formula, case, functional, remark, result
a-HfO2 (6.7 OH/nm²), "surface O atom (bonded to H and Hf, and to C of the adsorbate; donating an H bond to O; 0.3 Å below the adsorbate-free surface's top heavy atom) beside intact adsorbed acetone, coverage 0.84 per nm²", r²SCAN ΔSCF on r²SCAN+rVV10 geometries, "its lab check passed, but had no case like this; one small patch, and a learned potential made the glass; a bond of the surface opens", "core-level O 1s binding energy (from the vacuum level of the adsorbate-free surface, calibrated to one measured line) 537.47 eV; core-level O 1s binding-energy shift (relative to the substrate's own line) 3.12 eV; initial-state part of the O 1s shift (relative to the substrate's own line) 1.86 eV; final-state (screening) part of the O 1s shift (relative to the substrate's own line) 1.26 eV"
"H-covered Si(001)-2×1, with one C atom just under the site", "reaction BH3(g) + H* → BH2* + H2(g) (exchange with a surface group; the two bonds swap partners) at a surface Si atom, 2.36 nm² cell", ωB97M-V//r²SCAN+rVV10 with a CCSD(T) cluster correction, not checked against measurements; a barrierless path may exist; a higher saddle may lie on the way; the saddle covers only a later part of the step; the saddle may be that of another motion, activation barrier (from the start of the path) 0.22 eV; transition-state energy (relative to the separated reactants) 0.00 eV; reverse barrier (from the adsorbed products) 0.07 eV
gas-phase dissociation InCl3(NMe3) → InCl3 + NMe3, -, ωB97M-V//ωB97X-D3(BJ), not checked against measurements, bond dissociation energy at 0 K 1.58 eV
"zinc-blende ZnS(110), with one H2S for each top Zn, a third of them split into SH and H", "etch step *Zn + *SH + HBr(g) → *Zn-Br + H2S(g) (HBr turning SH into H2S), 1.22 nm² cell", HSE06-D3(BJ)//r²SCAN+rVV10, not checked against measurements; a barrierless path may exist; the reference surface relaxed to a lower form; the saddle covers only part of the step, activation barrier (from an intermediate) 0.41 eV; transition-state energy (relative to the separated reactants) -0.14 eV
gas-phase reaction [In(OtBu)]2 → 2 In(OtBu), -, ωB97M-V//PBE0-D3(BJ), not checked against measurements, dissociation enthalpy at 298 K 151.7 kJ/mol; Gibbs energy of reaction at 298 K and 1 bar 91 kJ/mol; Gibbs energy of reaction at 500 K and 1 bar 49 kJ/mol; Gibbs energy of reaction at 700 K and 1 bar 7 kJ/mol
GaN(11-20) surface without adsorbates, "reaction Si (adatom) + Ga (top layer) → Si (top layer) + Ga (adatom) (an adatom's exchange into the top layer), 1.14 nm² cell", r²SCAN+rVV10, not checked against measurements; its electronic state is in doubt, activation barrier 0.90 eV; reverse barrier 3.05 eV
silicon (100)-(2×1) with a single bromine on each dimer atom, "etch step (*Si)2(*SiBr)SiBr + H(g) → Si-H-Si, with the radical bridging the two atoms whose bond has parted (H• breaking the Si-Si back bond), 1.18 nm² cell", r²SCAN+rVV10, -, zero-point correction to the adsorption energy before reaction 0.03 eV; zero-point correction to the reaction energy (from the separated reactants to the product) 0.16 eV
V_O+H complex in a-InGaO with In:Ga = 1:1, "21 sampled sites that can trap electrons, Fermi level at the conduction band minimum", HSE06 (relaxed in HSE06), a learned potential made the glass; not checked against measurements, share of sites whose stable charge is +1 95 %; share of sites whose stable charge is -1 5 %